HSE06 gives orthorhombic KAgNpS3 (space group No. 63) a clamped-ion dielectric permittivity ε(∞) of 5.41, an optical index n of 2.33, a linear birefringence of 0.542, a below-gap reflectance of 0.159 and an electronic polarizability of 21.5 Å³ per formula unit.